Calculated properties

crystal; space group; case; method; volume [Å³/atom]
AlBN2; P-4m2; -4.5% uniaxial strain along [100]; r2SCAN meta-GGA; 8
Al₂Ga₃N₄P; Cm; +1% biaxial strain in the (010) plane; HISS; 12
half-Heusler SnAlLi; -; -; DFT-LDA; 21
ZnCd₅SSe₅; R3; +0.5% biaxial strain in the (0001) plane; Stillinger-Weber (force field); 27
In2GaAsSb2; P3m1; -; DFT-LDA; 30
Al₃InP₂Sb₂; Cm; -1% biaxial strain in the (001) plane; HSE06 hybrid DFT; 25
gamma-MoC; -; -2% biaxial strain in the (0001) plane; AM05; 10
ZnCd4S3Te2; P1; -; Stillinger-Weber (force field); 27